DFT results

At the PBEsol, Reuss's bound at 300 K level, RaOs4Sb12 (Im-3) shows a Reuss-averaged bulk modulus at 300 K (PBEsol) of 104.1 GPa.

According to r2SCAN+rVV10, Ta₂NiS₅ (Cmcm) has a current spin polarization P (majority minus minority) of 0.0 %, a vF (rms) of 1.69 10⁵ m/s, a min. plasma freq. over all directions of 0.11 eV, a ρλ product of 250.5 10⁻¹⁶ Ω m², a ρλ figure of merit along the optimum axis of 101.4 10⁻¹⁶ Ω m² and a max. eigenvalue of the ωp tensor of 0.98 eV.

At the PBE with independent particles and HSE06's gap, where absorption reaches 1 per μm level, BaSbSe2I (Cmcm) (gap: HSE06, wavelength: 589, thickness: 500) shows a photon energy at α = 1 × 10⁴ cm⁻¹ of 1.55 eV.

According to the Bethe-Salpeter equation (on r2SCAN's bands), Na2InRhF8 (P-1) has a S1 exciton binding energy (BSE) of 4.105 eV and an exciton singlet–triplet splitting of 640.2 meV.

At the DFT (PBEsol) level, Zr₂PPo (R3̄m) shows a volume of 22 Å³/atom.

According to DFT (PBEsol), RbAcHf2O6 (Pmn21) has a calculated energy band gap of 3.9 eV.

At the hybrid DFT (HSE06) level, SrCsI₃ (Pm3̄m) shows a calculated lowest direct bandgap of 4.86 eV.

At the DFT (r2SCAN) level, Sr₂NF (R3̄m) shows a crystallographic density Dx of 4.59 g/cm^3, a decomposition energy ΔEd (compound minus competing phases) of -56 meV per atom and a cohesive energy of the solid of 4.39 eV per atom.